We ran r2SCAN on Ba6 In1 Pd1 Pt1 in P312, trigonal (remark: metallic, and in good metals electrons carry most of the heat) and found that its bulk over shear modulus is 2.40, its longitudinal sound speed is 2.43 km/s, its transverse sound speed is 1.26 km/s, its mean sound speed is 1.41 km/s, its Debye temperature is 115 K and its minimum lattice thermal conductivity is 0.21 W/(m K).
We ran r2SCAN on C1 Hf1 In1 Zr1 in P-6m2, hexagonal (remark: metallic, and in good metals electrons carry most of the heat) and found that its bulk over shear modulus is 1.40, its longitudinal sound speed is 5.32 km/s, its transverse sound speed is 3.22 km/s, its mean sound speed is 3.56 km/s, its Debye temperature is 405 K and its minimum lattice thermal conductivity is 0.95 W/(m K).
When Ag5 Al2 Sr1 in Immm, orthorhombic is calculated with r2SCAN (remark: metallic, and in good metals electrons carry most of the heat), the bulk over shear modulus is 3.23, the longitudinal sound speed is 3.70 km/s, the transverse sound speed is 1.73 km/s, the mean sound speed is 1.95 km/s, the Debye temperature is 212 K and the minimum lattice thermal conductivity is 0.53 W/(m K).
We ran r2SCAN on Cu1 Ir5 Sc6 in Immm, orthorhombic (remark: metallic, and in good metals electrons carry most of the heat) and found that its bulk over shear modulus is 2.63, its longitudinal sound speed is 4.77 km/s, its transverse sound speed is 2.40 km/s, its mean sound speed is 2.69 km/s, its Debye temperature is 314 K and its minimum lattice thermal conductivity is 0.82 W/(m K).
We ran r2SCAN on Bi1 F7 Ge1 in P21, monoclinic and found that its bulk over shear modulus is 1.44, its longitudinal sound speed is 3.84 km/s, its transverse sound speed is 2.30 km/s, its mean sound speed is 2.55 km/s, its Debye temperature is 314 K and its minimum lattice thermal conductivity is 0.81 W/(m K).
When Pt1 Ru1 V2 in Cmmm, orthorhombic is calculated with r2SCAN (remark: metallic, and in good metals electrons carry most of the heat), the bulk over shear modulus is 2.00, the longitudinal sound speed is 5.83 km/s, the transverse sound speed is 3.19 km/s, the mean sound speed is 3.56 km/s, the Debye temperature is 442 K and the minimum lattice thermal conductivity is 1.2 W/(m K).
When Eu1 O8 Rb1 S2 in C2/c, monoclinic is calculated with r2SCAN, the bulk over shear modulus is 1.85, the longitudinal sound speed is 3.71 km/s, the transverse sound speed is 2.08 km/s, the mean sound speed is 2.31 km/s, the Debye temperature is 285 K and the minimum lattice thermal conductivity is 0.75 W/(m K).
When SmCrO3 in Pnma is calculated with r2SCAN+U, the bulk over shear modulus is 1.98, the longitudinal sound speed is 6.77 km/s, the transverse sound speed is 3.72 km/s, the mean sound speed is 4.15 km/s, the Debye temperature is 550 K and the minimum lattice thermal conductivity is 1.6 W/(m K).